Computed values

ZnCdHg4S2Se4 (Cm), +4.5% biaxial strain in the (100) plane, other dimensions held; r2SCAN meta-GGA; mean distance to the nearest neighbour: 2.587 Å; shortest distance from S to its first shell of neighbours: 2.393 Å; longest distance from S to its first shell of neighbours: 2.684 Å
PtPdSi2 (P21/m), +3.6% biaxial strain in the (010) plane, other dimensions held; r2SCAN meta-GGA; mean distance to the nearest neighbour: 2.462 Å; shortest distance from Pd to its first shell of neighbours: 2.465 Å; longest distance from Pd to its first shell of neighbours: 3.014 Å
CaLaMg4Cu4 (P-1), on the lattice of CaScMg4Cu4; DFT (PBEsol); mean distance to the nearest neighbour: 2.598 Å; mean distance from the La site to its 6 nearest neighbours: 2.917 Å
CuAl2-type FeGe2, +1.5% uniaxial strain along [001], other dimensions held; r2SCAN meta-GGA; mean distance to the nearest neighbour: 2.539 Å; shortest distance from Fe to its first shell of neighbours: 2.491 Å; longest distance from Fe to its first shell of neighbours: 2.563 Å